DFT results

One N2 molecule in glassy SiO2 of low density (at the bottleneck of one simulation cell, within a ring of 8 Si and 8 O, centered 2.76 Å from the nearest atom of the unperturbed glass, shortest contact N···O 2.84 Å) was studied in r2SCAN on r2SCAN+rVV10 geometries (remark: not checked against measurements; the glass is a bond-switching model; one of the path's saddles is unconfirmed, so the barrier may be too low; the top is approximate, as no saddle converged), where its energy barrier for permeation from the gas phase to the highest saddle point on the most favourable path through the glass equals 0.10 eV and its diffusion energy barrier ΔE_diff (top of the easiest pathway through the glass, with the lowest-energy site as zero) equals 0.20 eV.
Within PBEsol, orthorhombic Lu2Ni2In (Cmmm) (structure optimized with r2SCAN, axes chosen so that b > a > c) is found to have an average Fermi velocity of 5.75 ×10⁵ m/s.
Within RPBE, CH2 adsorbed on TiN(111), with a full layer of NH in the places of the next N (coverage 1.08 per nm², intact) (remark: an idealized termination; at best metastable, as a reacted form is lower in r2SCAN+rVV10) is found to have a min. d(C–Ti), adsorbate C to surface Ti of 2.16 Å.
Within transition-state theory on optB88-vdW//r2SCAN+rVV10, tricarbonyl(trimethylenemethane)ruthenium adsorbed on a full inhibitor layer of butyltrihydroxysilane (bound by Si(nBu)(OH)3 + NH2* → SiC4H11O3* + NH3; 3.4 per nm²), less one molecule per cell, on NH2/NH-terminated amorphous Si3N4 (4.3 NH2/nm², 4.3 NH/nm²) (A = 1.16 nm², P = 10 Pa) (remark: not checked against measurements; one patch of a glass that a learned potential made; the reference layer relaxed to a lower form; the slab has a lower form; with estimated vibrations) is found to have a log10(equilibrium coverage) of the molecularly adsorbed species at 250 °C, as a fraction of sites and with reactions neglected of -5.3.
Within r2SCAN ΔSCF on r2SCAN+rVV10 geometries, an O atom (bonded to O, and to 2 Cu of the surface; one of 2 alike) of intact adsorbed O3 on clean Cu(111) (at a coverage of 1.14/nm²) (remark: not checked against measurements; at best metastable, as a reacted form is lower) is found to have an O 1s binding energy shift relative to O bonded to O in gas-phase O3, after adding the work function of the adsorbate-free surface of -6.18 eV, an O 1s XPS shift, initial-state part (ref. O bonded to O in O3 gas, Φ of adsorbate-free surface added) of -1.58 eV and a core-hole relaxation part of the work-function-corrected ΔEB(O 1s) w.r.t. O bound to a neighbouring O in gas-phase O3 (adsorbate-free surface's φ added) of -4.60 eV.
Within r2SCAN+rVV10//rev-vdW-DF2, the dissociation of adsorbed WOCl3 into adsorbed WCl3 and O on W(110) (remark: this method puts whole depositions too far uphill) is found to have an energy of reaction with all species adsorbed separately of -0.46 eV.
an isolated slab of 8 cation layers cleaved from bulk α-Al2O3 (corundum, R-3c) along the (0001) plane (2 adsorbed H2O per face per 20 Å² surface unit cell, indices based on a 4.8 × 4.8 × 13.0 Å unit cell) was studied in r2SCAN+rVV10 (remark: not checked against measurements), where its average bond length in cation layer 1 from the surface (averaged over both surfaces) equals 1.821 Å, its average bond length in cation layer 2 from the surface (averaged over both surfaces) equals 1.900 Å, its average bond length in cation layer 3 from the surface (averaged over both surfaces) equals 1.900 Å and its average bond length in cation layer 4 from the surface (averaged over both surfaces) equals 1.898 Å.
Within r²SCAN, the Σ = 3 asymmetrical [1-10] tilt boundary (44-5)/(-2-27) in b.c.c. molybdenum (remark: not checked against measurements) is found to have a work of separation per unit area of 5.64 J/m^2.
Within r²SCAN, a substitutional Al impurity at the Ce site (AlCe) in ceria (CeO2) (Fm-3m) is found to have an aluminum Bader net charge at a total defect charge of +3 of 2.58 e, an aluminum Bader net charge at a total defect charge of +2 of 2.58 e, an aluminum Bader net charge at a total defect charge of +1 of 2.58 e and an aluminum Bader net charge at a total defect charge of -1 of 2.56 e.
Within r2SCAN+rVV10, Pca2₁ HfO2 with Gd on 6.25% and Nb on 6.25% of the cation sites (fully relaxed, single Hf28Gd2Nb2O64 SQS) is found to have a crystal density of 10.124 g/cm3 and an effective polar phonon frequency of 302 cm⁻¹.
The reaction Si-O + HBr → Si-Br + H-O of one molecule with one Si-O bond in phosphosilicate glass with one P to eight Si (modelled as Si32P4O74) (at one 1.61 Å bond picked as typical, with the attacked Si bonded to 4 O, and the leaving O to 2 Si at an angle of 158° to the bond) was studied in r2SCAN+rVV10 (remark: this method missed its lab check on reaction energies; the glass is a bond-switching model), where its Gibbs free energy of reaction at 25 °C with each gas at 1 bar equals 1.25 eV, its Gibbs free energy of reaction at 400 °C with each gas at 1 bar equals 1.82 eV and its Gibbs free energy of reaction at 900 °C with each gas at 1 bar equals 2.55 eV.
Within HSE06, an added N atom (bonded to 2 H at 1.01 Å and 1 Si at 1.71 Å; 2.7 Å into the amorphous SiO2 from the interface) at a Si dangling bond (backed by three O) with added NH2 (charge 0; 2.7 Å into the amorphous SiO2 from the interface) in a stack of SiO2/Si(001) interface (remark: one small model of the interface) is found to have a ground-state IAO charge of N of -0.97 e.
Within HSE06, a substitutional Zn impurity at the Si site (ZnSi) in orthorhombic Si2ON2 (Cmc21) is found to have an emission linewidth at 300 K for electron capture by the -1 charge state of 0.76 eV.
An O vacancy (charge +1; the missing O was bonded to 2 In, 1 Ga and 1 Zn; nearest metals Ga at 1.8 Å, Zn at 1.9 Å, In at 2.7 Å, In at 2.8 Å and Zn at 3.3 Å) in amorphous indium gallium zinc oxide with an atomic ratio of In:Ga:Zn = 2:1:2 was studied in LAK on r2SCAN geometries (remark: not checked against measurements; a learned potential made the glass; this form is never the stable one in HSE06), where its standard deviation σ of the entire In, Ga and H hyperfine pattern in ESR equals 37.6 mT, its standard deviation σ of the entire In, Ga and H hyperfine pattern in ESR after removing the nucleus with the largest contribution equals 9.6 mT and its normalized participation ratio of the spin density (~160-atom cell) equals 0.061.
Within transition-state theory on rev-vdW-DF2//r2SCAN+rVV10, the reaction Hf(OtBu)4 → Hf(OtBu)3* + OtBu* (Hf(OtBu)4 = tetrakis(tert-butoxo)hafnium) at a full inhibitor layer of pyridine (bound by pyridine → pyridine*; 2.5 per nm²) on clean Ru(0001) (A = 1.57 nm², P = 10 Pa) (remark: not checked against measurements; the inhibitors move aside, over an unknown barrier; the product can fall back, so it assumes a further step that takes 1 s; with estimated vibrations) is found to have a log10 of the net rate per site in s⁻¹ at 150 °C, for this reaction in the absence of competing ones of -23.4, a log10 of the net rate per site in s⁻¹ at 250 °C, for this reaction in the absence of competing ones of -22.3 and a log10 of the net rate per site in s⁻¹ at 350 °C, for this reaction in the absence of competing ones of -21.6.
Within r2SCAN+rVV10, SiMe2Cl2 adsorbed on bare Ge(100), with buckled dimers (p(2×2)) (intact molecule, surface coverage 0.78 nm^-2) (remark: at best metastable, as a reacted form is lower in r2SCAN+rVV10) is found to have a surface deformation energy of 0.03 eV, an adsorbate preparation energy of 0.03 eV, an adsorbate-surface interaction energy E_int at the adsorbed geometry of -0.61 eV and a ΔEc,nl on adsorption (nonlocal dispersion term) of -0.31 eV.
water attack facilitated by H2SO4(aq) on the SiN_x model cluster Si(NHSiH3)2F-NHSiH3 with rupture of the Si–N bond (3 additional explicit water molecules, 1 M preassociated etchant, associative pathway) was studied in ωB97M-V/SMD//B3LYP-D4 (remark: this method missed its lab check), where its Gibbs free energy of the reactant complex relative to the separated reactants at 25 °C equals 32.8 kJ/mol, its ΔG(INT1, adduct) at 25 °C relative to separated reactants equals 4.2 kJ/mol, its G_rel of the 2nd TS (H transfer, 25 °C, reference: reactants at infinite separation) equals 19.3 kJ/mol, its Gibbs free energy of the second intermediate (adduct) relative to the separated reactants at 25 °C equals 9.4 kJ/mol, its G(TS3, Si-O forming) − G(separated reactants) at 25 °C equals 29.3 kJ/mol and its Gibbs free energy of the third intermediate (adduct) relative to the separated reactants at 25 °C equals -7.0 kJ/mol.
Within LDA, zinc blende GaN with Lu on 50% of the cation sites (stress-free, one quasi-random Ga24Lu24N48 cell) (remark: not checked against measurements) is found to have a unit-cell dimension a of 4.743 Å.
a neutral Lu atom interacting with a neutral Au atom in vacuum (zero of energy at infinitely separated atoms, lowest electronic state obtained) was studied in scalar-relativistic ωB97M-V (remark: not checked against measurements), where its interatomic potential energy U(r) at r = 1 Å equals 291.2 eV, its interatomic potential energy U(r) at r = 1.1 Å equals 179.8 eV, its interatomic potential energy U(r) at r = 1.2 Å equals 112.9 eV, its interatomic potential energy U(r) at r = 1.3 Å equals 71.66 eV, its interatomic potential energy U(r) at r = 1.4 Å equals 45.58 eV and its interatomic potential energy U(r) at r = 1.5 Å equals 28.83 eV.
SiH2CH3/Co(0001) was studied in rev-vdW-DF2 (remark: this method missed its lab check), where its reaction energy to form it from the gases CH4, SiH4 and H2 equals -1.58 eV.
hexagonal C (P63/mmc) (graphite-like structure, under pure shear stress on (0001) along [1-100]) was studied in r2SCAN+rVV10 (remark: past the peak, where the crystal may have given way), where its ΔV/V0 at shear strain γ = 7% equals 0.3 %.
the surface reaction SiFI2(a) → SiFI(a) + I(a) on the Si termination of hexagonal MoSi2(10-11) was studied in harmonic transition-state theory on optB88-vdW//rev-vdW-DF2 (remark: the same calculation in rev-vdW-DF2 missed its lab check on barriers; an adsorbate has partly split; the surface itself rearranges), where its log10 of the forward rate coefficient in s⁻¹ at 200 °C equals 10.8, its log10 of the forward rate coefficient in s⁻¹ at 300 °C equals 11.1 and its log10 of the forward rate coefficient in s⁻¹ at 400 °C equals 11.3.
Ga-for-Sn substitution in suspended single-layer SnS with puckered (phosphorene-like) structure was studied in r2SCAN+rVV10 (remark: such values missed their lab check), where its (-1/+1) transition level above the valence band equals 0.99 eV, its (-1/+1) transition level below the conduction band equals 0.88 eV and its ε(+1/-1) vs. vacuum equals -3.96 eV.
Within PW6B95-D3(BJ)//ωB97X-D3(BJ), the pre-reaction complex of the gas-phase ligand exchange Al(CH3)2Cl + AlI3 → Al(CH3)ClI + Al(CH3)I2 (singlet state) (remark: not checked against measurements) is found to have a relative enthalpy at 298 K (vs. separated reactants) of -123.7 kJ/mol.
Within LAK, cubic CaPd3O4 (Pm-3n) (structure optimized with r2SCAN) (remark: it has a gap, or nearly one, in some functional, so may be no metal) is found to have a ρλ at constant λ of 133 ×10⁻¹⁶ Ω m².
Within rev-vdW-DF2, Al(N(CH3)2)Cl adsorbed on Al-terminated Al3Ti(110) is found to have a minimum bond length from adsorbed-species aluminum to surface titanium of 2.63 Å, a shortest Al(adsorbate)–Al(surface) bond length of 2.78 Å, a minimum bond length from adsorbed-species nitrogen to surface aluminum of 2.03 Å, a d_Al–N of the adsorbed species of 1.97 Å, a d_C–N of the adsorbed species of 1.48 Å and a d_Al–Cl of the adsorbed species of 2.17 Å.
An O atom (bonded to C, and to Hf of the surface) of intact adsorbed acetic acid on amorphous HfO2 with a surface OH density of 6.7 nm⁻² (at a coverage of 0.84/nm²) was studied in r2SCAN+rVV10 (remark: one small patch, and a learned potential made the glass), where its oxygen–carbon bond length equals 1.24 Å, its O(adsorbate)-Hf(surface) bond distance equals 2.34 Å and its z coordinate relative to the highest non-hydrogen atom of the slab without adsorbate equals -1.4 Å.
an interstitial O2 molecule in amorphous In-Ga-Zn oxide (In:Ga:Zn = 3:1:1) (vs. gas-phase O2, Fermi level set to the CB edge, site by a void, relaxed structure for q = 0: triplet O2, zero metal coordination on each O) was studied in HISS (remark: a learned potential made the glass; not checked against measurements, and a related check on crystals missed; without dispersion; one site in one model), where its formation energy of the defect in the 0 charge state equals 0.79 eV, its formation energy of the defect in the -1 charge state equals 0.59 eV and its formation energy of the defect in the -2 charge state equals -0.01 eV.
gaseous pyridazine was studied in binary-encounter-Bethe (BEB) theory on Hartree-Fock orbitals with an ωB97M-V threshold (remark: not checked against measurements), where its E(σ_max) for electron-impact ionization equals 80 eV.
Within scalar-relativistic r2SCAN, a neutral P atom interacting with a neutral Y atom in vacuum (lowest state found, positive when the dipole vector (− to +) points toward Y) is found to have a net electric dipole at a pair distance of 0.5 Å of 3.48 D, a net electric dipole at a pair distance of 0.6 Å of 4.39 D, a net electric dipole at a pair distance of 0.7 Å of 4.26 D, a net electric dipole at a pair distance of 0.8 Å of 3.48 D, a net electric dipole at a pair distance of 0.9 Å of 2.82 D and a net electric dipole at a pair distance of 1 Å of 2.58 D.
the reaction of water with SiF3–CH(SiH3)2 (model compound for SiC or SiCO) that cleaves the Si–C linkage in aqueous solution (3 additional explicit water molecules, pure water, associative mechanism) was studied in LC-ωPBE-D3(BJ)/SMD//B3LYP-D4 (remark: this method missed its lab check), where its Gibbs free energy of the reactant complex relative to the separated reactants at 25 °C equals 21.1 kJ/mol, its Gibbs energy of the first transition state relative to the separated reactants (2 Si-O bonds form, 25 °C) equals 69.2 kJ/mol, its ΔGIM relative to the sum of the isolated reactants (adduct intermediate, T = 25 °C) equals 38.0 kJ/mol, its G(TS2) − ΣG(isolated reactants) for Si–C bond breaking with H transfer at 25 °C equals 144.2 kJ/mol and its relative free energy of the product complex (PC) at 25 °C, with the sum of the isolated reactants set to zero equals -51.8 kJ/mol.
Within r2SCAN-D4//ωB97X-D3(BJ), the gas-phase dissociation GeH2(PMe3) → GeH(PMe3) + H (remark: not checked against measurements) is found to have a bond dissociation energy at 0 K of 2.86 eV.